compound & system & functional & remark & trap energy E$_T$ − E$_V$ for the -1/-2 transition, with E$_V$ of 4H-SiC [eV] & thermodynamic charge-transition level ε(-1/-2) below the conduction-band minimum of 4H-SiC [eV] & thermodynamic transition level ε(-1/-2) relative to the valence band maximum of amorphous SiO$_2$ [eV] & thermodynamic transition level (-1/-2), energy below the conduction band minimum of amorphous SiO$_2$ [eV] \\
\hline
Si vacancy near the SiO$_2$/4H-SiC(0001) and (000-1) interfaces & interface 2: SiO$_2$ on C-face 4H-SiC(000$\bar{1}$), depth in SiC: 1.3 Å, nearest neighbors of site: 4 C & HSE06 hybrid DFT & one site in one model; one charge is only metastable; the defect moves or rebonds away from this site; this method missed its lab check & 3.49 & -0.36 & 5.86 & 1.61 \\